Computed values

Compound  Symmetry  Case  Method  Remark  Result
one S atom on free-standing monolayer h-BN with a 21.8° tilt boundary of pentagons and heptagons, with B-B bonds  -  the relaxed defect's two sides differ, and one is called the upper, where it lands from below  r²SCAN+rVV10  -  height above the sheet's mid-plane -1.94 Å; Bader charge q on the S atom -1.23 e; m_S within the PAW augmentation sphere 0.00 Bohr magnetons; closest S···B contact distance between guest and sheet 1.84 Å; maximal single-atom displacement in the host sheet 1.58 Å; total spin magnetic moment 0.00 Bohr magnetons
glassy MgSiO₃  -  reaction Mg-O + H2 → Mg-H + H-O of one molecule with one Mg-O bond, one 2.02 Å bond taken as a low-product site, its attacked Mg bound to 5 O and its leaving O bound to 1 Si and 2 Mg at 91° and 137° to the bond  rev-vdW-DF2 on r²SCAN+rVV10 geometries  barely checked against measurements; a learned potential made the glass; other bonds change too; probably about 0.2 eV too low, to judge by coupled cluster on molecules; the search is unsure in glasses with a metal; counted from a lower form of the glass  TS energy (relative to the isolated molecule and bare glass) 2.13 eV
3C-SiC  F4̄3m  Ca on the C site, q = +2, Ca relaxed off-site, no electron–phonon scattering, defect density 1e20 cm⁻³  PBEsol (partly with r²SCAN force constants) + T-matrix and Boltzmann transport  the same calculation in r2SCAN missed its lab check on dopants that give free carriers; the defect's scattering is probably a little low; may not be converged in the phonon mesh; from a small supercell, whose images affect the defect strongly  lattice contribution to the thermal conductivity at 200 K 237 W/m-K; lattice contribution to the thermal conductivity at 400 K 133 W/m-K; lattice contribution to the thermal conductivity at 600 K 97.2 W/m-K
the aqueous equilibrium [Zn(H2O)6]²⁺ + C6H8N3O2⁻ ⇌ [Zn(C6H8N3O2)(H2O)3]⁺ + 3 H2O  -  ligand, in any protonation state: L-histidinate  ωB97M-V/C-PCM//B3LYP-D4 with no outer waters  the same calculation in ωB97M-V/SMD missed its lab check  lg K for complex formation at 25 °C 22.3